We ran DFT (PBEsol) on CsAu3Te2 (space group P-3m1) and found that its Debye temperature Θ_D from the average sound velocity is 84.00 K.

When ordered Ge0.75Si0.25 (space group P3m1, #156) ((0001) plane strained biaxially by -1.5%) is calculated with DFT (PBEsol), the Debye temperature Θ_D from the average sound velocity is 400.9 K.

When ScKTe2 (space group R-3m, #166) is calculated with DFT (LDA), the Debye temperature Θ_D from the average sound velocity is 234.7 K.

We ran DFT (PBEsol) on wurtzite CdS and found that its Debye temperature Θ_D from the average sound velocity is 217.8 K. Experimentally, it has a Debye temperature of 215 K (from elastic constants, low-temperature limit, T = 0).